First-principles data

hybrid DFT (HSE06) predicts that the Au₂IrMg₃ (110) surface [P4/mmm, #123] (13.4 Å film) (remark: doubtful: it includes the strain energy of another functional's geometry) has a γ_surf of 1.26 J m-2. rev-vdW-DF2 gives the (11-20) surface of LaPtPdIn [R3m] (4.6 Å film) (remark: doubtful: it includes the strain energy of another functional's geometry) a γ_surf of 1.16 J m-2. PET-OMat-S (machine-learned potential) gives a (001) slab of LuAlO₃ (lutetium orthoaluminate) [Pnma, #62] (5.1 Å film) a γ_surf of 1.36 J m-2. r2SCAN+D3(BJ)+SOC predicts that the Al₅Ga₂N₇ (001) surface [C2/m, #12] (12.8 Å film) has a γ_surf of 2.09 J m-2. MS0 gives the AlAuNb (100) surface [I4mm, #107] (8.9 Å film) (remark: doubtful: it includes the strain energy of another functional's geometry) a γ_surf of 2.02 J m-2. DFT (r2SCAN) gives the BeTe₄Zn₃ (100) surface [I-42m, #121] (6.0 Å film) a γ_surf of 0.87 J m-2. hybrid DFT (HSE06) predicts that the PtY₅Zn₄ (110) surface [P4/mmm, #123] (5.0 Å film) (remark: doubtful: it includes the strain energy of another functional's geometry) has a γ_surf of 1.19 J m-2. PET-OMat-S (machine-learned potential) gives the (11-20) surface of PdNi3 [R-3m] (5.1 Å film) a γ_surf of 1.98 J m-2. PET-MAD-S 1.6 (machine-learned potential) gives the (001) surface of IrPt8 [I4/mmm] (7.8 Å film) a γ_surf of 2.01 J m-2. HISS gives the As₄Ga₄InN (11-20) surface [R3m, #160] (7.8 Å film) (remark: doubtful: it includes the strain energy of another functional's geometry) a γ_surf of 0.67 J m-2. DFT (r2SCAN) predicts that the SSc₂ (101) surface [P4/nmm, #129] (10.1 Å film) has a γ_surf of 1.37 J m-2. PET-OMat-S (machine-learned potential) predicts that the (110) surface of Rh4Pt5Zn [P4/mmm] (7.7 Å film) has a γ_surf of 2.02 J m-2.